compound, symmetry, system, functional, remark, result
Cr2Ru, Fd-3m, -, HSE06, -, density of states within about 0.2 eV of the Fermi level 0.597 states/eV per atom
HfTiNbSn, P4mm, biaxially strained by +0.8% in the (001) plane, PBEsol, -, "density of states within about 0.2 eV of the Fermi level 0.716 states/eV per atom; mean Fermi velocity 3.592 10⁵ m/s; energy relative to the unstrained cell 1.328 meV/atom; mean in-plane stress, positive in tension 1.557 GPa"
Co4PdCu, P-6, "uniaxial strain ∥ [11-20]: +1.6%, transverse dimensions constant", r²SCAN, -, density of states within about 0.2 eV of the Fermi level 0.745 states/eV per atom; spin polarisation near the Fermi level -62.67 %; largest spin moment on one atom 1.971 μB
Hf2VNi3, R-3m, -, HSE06, -, density of states within about 0.2 eV of the Fermi level 0.708 states/eV per atom
IrPt5, C2/m, P = 16 GPa, LDA, -, density of states within about 0.2 eV of the Fermi level 1.489 states/eV per atom
ordered WSi1.5Ge0.5, Amm2, +2.4% axial strain in the [100] direction, AM05, -, "density of states within about 0.2 eV of the Fermi level 0.102 states/eV per atom; energy relative to the unstrained cell 10.82 meV/atom; uniaxial stress, positive in tension 10.36 GPa"
BaIrRh2In4, R-3m, biaxially strained by +1.5% in the (11-20) plane, r²SCAN+SOC, -, density of states within about 0.2 eV of the Fermi level 0.529 states/eV per atom
Zr2MoGa2, P4/mbm, -, mBEEF, -, density of states within about 0.2 eV of the Fermi level 0.601 states/eV per atom
MgLa2FeO6, C2/m, -, SCAN, -, density of states within about 0.2 eV of the Fermi level 0.413 states/eV per atom; spin polarisation near the Fermi level -100 %; largest spin moment on one atom 1.661 μB
Mn5Ir4, I4/mmm, P = 6 GPa, v2-sregTM, "not the ground state; doubtful: the run may have ended in a false, metastable or unconverged electronic or spin state", density of states within about 0.2 eV of the Fermi level 1.079 states/eV per atom; spin polarisation near the Fermi level -2.98 %; largest spin moment on one atom 2.312 μB
VSi4C5, R3m, -, r²SCAN, -, density of states within about 0.2 eV of the Fermi level 0.118 states/eV per atom; spin polarisation near the Fermi level 78.66 %; largest spin moment on one atom 0.932 μB
ZrMo2Se4Te2, Cm, -, HSE06, -, density of states within about 0.2 eV of the Fermi level 0.355 states/eV per atom
PdCu2Zn2, R-3m, on the lattice of PdAu2Zn2, r²SCAN+SOC, -, density of states within about 0.2 eV of the Fermi level 0.264 states/eV per atom
CaInSn, P63/mmc, -, PBEsol+D3(BJ)+SOC, doubtful, density of states within about 0.2 eV of the Fermi level 0.365 states/eV per atom
Re3Ir, Pm-3m, using the Mn3Ir cell parameters, r²SCAN, doubtful, density of states within about 0.2 eV of the Fermi level 0.732 states/eV per atom; elastic constant C12 250.5 GPa
ordered W0.625Mo0.375, P4/mmm, -, AM05, doubtful, density of states within about 0.2 eV of the Fermi level 0.451 states/eV per atom
MoNi3, Pmmn, "+2.4% biaxial strain in the (010) plane, other dimensions held", r²SCAN, -, "density of states within about 0.2 eV of the Fermi level 0.720 states/eV per atom; energy relative to the unstrained cell 22.91 meV/atom; mean in-plane stress, positive in tension 12.48 GPa"
TaPd, P4/nmm, -, r²SCAN, -, density of states within about 0.2 eV of the Fermi level 0.513 states/eV per atom; mean Fermi velocity 5.016 10⁵ m/s
LiTiPb2O6, I4/m, -, r²SCAN+rVV10, -, density of states within about 0.2 eV of the Fermi level 0.297 states/eV per atom
A15 Nb3Sn, -, biaxially strained by +1% in the (001) plane, PBEsol, -, "density of states within about 0.2 eV of the Fermi level 1.365 states/eV per atom; mean in-plane stress, positive in tension 2.018 GPa"
Hg2ZnSb2, P3m1, -, LDA, -, density of states within about 0.2 eV of the Fermi level 0.390 states/eV per atom
CuAl2GeO6, P-3m1, -, PBEsol+SOC, -, "density of states within about 0.2 eV of the Fermi level 0.318 states/eV per atom; largest spin moment on one atom 0.686 μB; largest orbital moment on one atom, in size 0.079 μB"
IrAg7, Fm-3m, P = 12 GPa, optB86b-vdW, -, density of states within about 0.2 eV of the Fermi level 0.398 states/eV per atom
In2PbC, P63/mmc, -, HISS, -, density of states within about 0.2 eV of the Fermi level 0.202 states/eV per atom; shear modulus (Hill average) 33.41 GPa; Young's modulus (Hill average) 86.63 GPa; elastic constant C11 149.1 GPa; elastic constant C12 70.30 GPa; elastic constant C13 28.61 GPa
Al3Te2Se2, C2/m, biaxially strained by +0.75% in the (100) plane, PBEsol+D4, -, "density of states within about 0.2 eV of the Fermi level 0.215 states/eV per atom; energy relative to the unstrained cell 0.900 meV/atom; mean in-plane stress, positive in tension 0.837 GPa"
TaNb2Cr2N5, Imm2, -, r²SCAN, -, density of states within about 0.2 eV of the Fermi level 0.397 states/eV per atom; spin polarisation near the Fermi level 3.33 %; largest spin moment on one atom 2.759 μB
HfPd2Cu, P4/mmm, -, r²SCAN, -, density of states within about 0.2 eV of the Fermi level 0.796 states/eV per atom; mean Fermi velocity 2.909 10⁵ m/s
NbSi2O6, P-31m, -0.75% axial strain in the [0001] direction, r²SCAN, -, "density of states within about 0.2 eV of the Fermi level 0.619 states/eV per atom; energy relative to the unstrained cell 0.545 meV/atom; uniaxial stress, positive in tension -2.482 GPa"
Mn2FePd6, Fmmm, -, N12, not the ground state, density of states within about 0.2 eV of the Fermi level 0.881 states/eV per atom; spin polarisation near the Fermi level -34.84 %; largest spin moment on one atom 3.601 μB
Fe5Pt2, C2/m, -, PBEsol+SOC, -, "density of states within about 0.2 eV of the Fermi level 0.865 states/eV per atom; largest spin moment on one atom 2.725 μB; largest orbital moment on one atom, in size 0.069 μB"
WGe2, I4/mmm, biaxially strained by +3.6% in the (001) plane, r²SCAN, -, "density of states within about 0.2 eV of the Fermi level 0.183 states/eV per atom; mean Fermi velocity 4.136 10⁵ m/s; energy relative to the unstrained cell 48.04 meV/atom; mean in-plane stress, positive in tension 13.22 GPa"
WTe3, Cmcm, -, r²SCAN+rVV10, -, density of states within about 0.2 eV of the Fermi level 0.365 states/eV per atom; shear modulus (Hill average) 32.48 GPa; Young's modulus (Hill average) 79.24 GPa; Poisson's ratio (Hill average) 0.220